DFT results

With r2SCAN, we obtain for the (11-20) surface of WV4 (R-3m) (8.5 Å film) a density of states within about 0.2 eV of the Fermi energy of 1.234 states/eV per atom. With r2SCAN, we obtain for the (100) surface of Hf2PtSi2 (P4/mbm) (6.3 Å film) a surface energy σ of 1.94 J m⁻². Calculations on Mo substituting for Pt in PtAg3 (Pm-3m) (25% Mo) with r2SCAN yield a density of states within about 0.4 eV of the Fermi energy of 0.353 states/eV per atom, a degree of spin polarisation around EF of -3.14 %, a M_tot per cell of 4.222 μB and a largest single-site spin moment (m_max) of 3.245 μB. Calculations on Mg2MnIBr5 (Cm) with r2SCAN+rVV10 yield a volume per atom of 28.1 Å³/atom.